Computed values

* amorphous InGaZnO4, In atom (bonded to 6 O; 3.65 Å from the defect) at an O vacancy holding two H (charge 0; as two H on metals; the missing O was bonded to 3 In and 1 Zn; nearest metals In at 2.1 Å, In at 2.3 Å, Zn at 2.3 Å, In at 2.4 Å and Zn at 2.9 Å): LAK on r²SCAN geometries (remark: such values missed their lab check, which had only other elements; a learned potential made the glass; includes a lasting rearrangement of the glass) quadrupole coupling C_Q of ¹¹⁵In -326 MHz
* amorphous In-Ga-Zn oxide (In:Ga:Zn = 4:2:3), In atom (bonded to 5 O at 2.01 to 2.33 Å), defect-free, quenched sample 1: LAK on r²SCAN geometries (remark: such values missed their lab check, which had only other elements; a learned potential made the glass; the sign means little, as η is near 1) quadrupole coupling C_Q of ¹¹⁵In -272 MHz
* amorphous indium gallium zinc oxide with an atomic ratio of In:Ga:Zn = 2:1:1, In atom (bonded to 5 O at 2.06 to 2.33 Å), quenched structure 1, no defects: r²SCAN with semicore states (remark: such values missed their lab check, which had only other elements; a learned potential made the glass) quadrupole coupling C_Q of ¹¹⁵In -324 MHz
* amorphous In-Zn mixed oxide with a molar In-to-Zn ratio of 1:3, In atom (bonded to 6 O at 2.12 to 2.35 Å), quenched structure 4, no defects: r²SCAN with semicore states (remark: such values missed their lab check, which had only other elements; a learned potential made the glass; the sign means little, as η is near 1) quadrupole coupling C_Q of ¹¹⁵In 141 MHz
* amorphous In-Ga-Zn oxide (In:Ga:Zn = 10:1:1), In atom (bonded to 5 O at 2.10 to 2.32 Å), defect-free, quenched sample 4: DFT (r2SCAN) (remark: such values missed their lab check, which had only other elements; a learned potential made the glass) quadrupole coupling C_Q of ¹¹⁵In -115 MHz, field-gradient asymmetry η 0.11
* amorphous In-Ga-Zn oxide (In:Ga:Zn = 3:1:2), In atom (bonded to 5 O; 3.92 Å from the defect) at an O vacancy holding one H (charge +1; as H on metal; the missing O was bonded to 3 In; nearest metals In at 2.0 Å, In at 2.0 Å, In at 2.2 Å, Ga at 3.5 Å and Zn at 3.7 Å): LAK on r²SCAN geometries (remark: such values missed their lab check, which had only other elements; a learned potential made the glass) quadrupole coupling C_Q of ¹¹⁵In 202 MHz
* amorphous In-Ga-Zn oxide (In:Ga:Zn = 3:1:1), In atom (bonded to 5 O; 3.54 Å from the defect) at an O vacancy (charge 0; the missing O was bonded to 2 In and 1 Zn; nearest metals In at 1.3 Å, In at 2.2 Å, Zn at 2.8 Å, Ga at 3.2 Å and In at 3.5 Å): DFT (r2SCAN) (remark: such values missed their lab check, which had only other elements; a learned potential made the glass; includes a lasting rearrangement of the glass) quadrupole coupling C_Q of ¹¹⁵In 254 MHz, field-gradient asymmetry η 0.26
* amorphous In-Ga mixed oxide with a molar In-to-Ga ratio of 1:2, In atom (bonded to 6 O; 2.72 Å from the defect) at interstitial H (charge -1; as a hydroxyl; nearest metals In at 2.4 Å, In at 2.7 Å, In at 2.7 Å, In at 2.8 Å and In at 3.0 Å): LAK on r²SCAN geometries (remark: such values missed their lab check, which had only other elements; a learned potential made the glass; it may ionize in a larger cell; metals trap two of the electrons, and in HSE06 such forms are almost never as stable as charge +1; includes a lasting rearrangement of the glass) quadrupole coupling C_Q of ¹¹⁵In -218 MHz
* amorphous In2O3, In atom (bonded to 6 O; 2.51 Å from the defect) at interstitial H (charge +1; as a hydroxyl; nearest metals In at 2.5 Å, In at 2.5 Å, In at 2.6 Å, In at 2.7 Å and In at 2.8 Å): LAK on r²SCAN geometries (remark: such values missed their lab check, which had only other elements; a learned potential made the glass) quadrupole coupling C_Q of ¹¹⁵In -228 MHz
* amorphous In-Zn oxide (In:Zn = 1:1), In atom (bonded to 5 O and 1 H; to 5 O without the defect; 1.82 Å from the defect) at an O vacancy holding two H (charge 0; as two H on metals; the missing O was bonded to 4 In; nearest metals In at 2.1 Å, In at 2.2 Å, In at 2.2 Å, In at 2.3 Å and Zn at 3.5 Å): HSE06 on r²SCAN geometries (remark: such values missed their lab check, which had only other elements; a learned potential made the glass) quadrupole coupling C_Q of ¹¹⁵In 232 MHz
* amorphous indium gallium zinc oxide with an atomic ratio of In:Ga:Zn = 2:2:1, In atom (bonded to 4 O at 2.05 to 2.20 Å), quenched structure 7, no defects: HSE06 on r²SCAN geometries (remark: such values missed their lab check, which had only other elements; a learned potential made the glass) quadrupole coupling C_Q of ¹¹⁵In 317 MHz
* amorphous In-Ga-Zn oxide (In:Ga:Zn = 5:1:6), In atom (bonded to 5 O at 2.04 to 2.20 Å), defect-free, quenched sample 4: LAK on r²SCAN geometries (remark: such values missed their lab check, which had only other elements; a learned potential made the glass) quadrupole coupling C_Q of ¹¹⁵In -142 MHz
* amorphous indium gallium zinc oxide with an atomic ratio of In:Ga:Zn = 2:1:2, In atom (bonded to 5 O; 3.82 Å from the defect) at interstitial H (charge -1; as H on metal; nearest metals Zn at 1.8 Å, In at 1.9 Å, Zn at 2.4 Å, In at 3.3 Å and Zn at 3.4 Å): DFT (r2SCAN) (remark: such values missed their lab check, which had only other elements; a learned potential made the glass; usually not the lowest form at this charge) quadrupole coupling C_Q of ¹¹⁵In 190 MHz, field-gradient asymmetry η 0.52
* amorphous In-Ga mixed oxide with a molar In-to-Ga ratio of 3:1, In atom (bonded to 5 O; to 6 O without the defect; 2.45 Å from the defect) at an O vacancy (charge 0; the missing O was bonded to 3 In and 1 Ga; nearest metals Ga at 1.6 Å, In at 1.9 Å, In at 2.4 Å, In at 2.5 Å and In at 3.7 Å): LAK on r²SCAN geometries (remark: such values missed their lab check, which had only other elements; a learned potential made the glass) quadrupole coupling C_Q of ¹¹⁵In 293 MHz